Calculated properties

Task: estimate the PBEsol result for the perovskite compound KNbO₃ ((111) film at 0% biaxial strain, space group Cm, pseudocubic axes a ≤ b ≤ c) (remark: the same calculation in r2SCAN+rVV10 missed its lab check; functionals give different space groups; the cell is polar, so this may be a frozen ferroelectric's response; r2SCAN+rVV10 missed a lab check of how strain shifts anatase's soft mode).
Answer: soft TO mode frequency for E ∥ a 192 cm^-1, frequency of the b-polarised soft phonon 192 cm^-1, soft-mode frequency along the c axis 192 cm^-1, ratio of the soft-mode dielectric strength to the ionic permittivity along a 0.85, soft-mode fraction of the ionic dielectric constant along b 0.10 and Δε_soft/ε_ion along c 0.10

Q: What does LDA give for perovskite SrTiO3 with 4 Pb for Sr in 8 formula units (one quasi-random cell, stress-free, space group P42mc, pseudocubic axes a ≤ b ≤ c) (remark: the same calculation in r2SCAN+rVV10 missed its lab check; the cell is polar, so this may be a frozen ferroelectric's response; omits the quantum motion that keeps real SrTiO3 non-polar)?
A: The soft TO mode frequency for E ∥ a is 54 cm^-1, the frequency of the b-polarised soft phonon is 54 cm^-1, the soft-mode frequency along the c axis is 57 cm^-1, the ratio of the soft-mode dielectric strength to the ionic permittivity along a is 0.23, the soft-mode fraction of the ionic dielectric constant along b is 0.23 and the Δε_soft/ε_ion along c is 0.32.

Task: estimate the LDA result for perovskite SrTiO₃ with 1 Sr replaced by Na and 1 Ti by Ta in a supercell of 8 formula units (monoclinic Cm, one special quasirandom structure, stress-free, pseudocubic axes a ≤ b ≤ c) (remark: the same calculation in r2SCAN+rVV10 missed its lab check; the cell is polar, so this may be a frozen ferroelectric's response; its symmetry isn't settled; omits the quantum motion that keeps real SrTiO3 non-polar).
Answer: soft TO mode frequency for E ∥ a 77 cm^-1, frequency of the b-polarised soft phonon 24 cm^-1, soft-mode frequency along the c axis 24 cm^-1, ratio of the soft-mode dielectric strength to the ionic permittivity along a 0.48, soft-mode fraction of the ionic dielectric constant along b 0.13 and Δε_soft/ε_ion along c 0.13

Task: estimate the PBEsol result for defective SrZrO₃ in the perovskite structure with 1 O vacancy and 1 Zr-site Mg per 8 f.u. (lowest-energy configuration found, zero stress, space group P1, pseudocubic axes with a ≤ b ≤ c) (remark: the same calculation in r2SCAN+rVV10 missed its lab check; the cell is polar, so this may be a frozen ferroelectric's response).
Answer: soft TO mode frequency for E ∥ a 205 cm^-1, frequency of the b-polarised soft phonon 195 cm^-1, soft-mode frequency along the c axis 215 cm^-1, ratio of the soft-mode dielectric strength to the ionic permittivity along a 0.08, soft-mode fraction of the ionic dielectric constant along b 0.13 and Δε_soft/ε_ion along c 0.16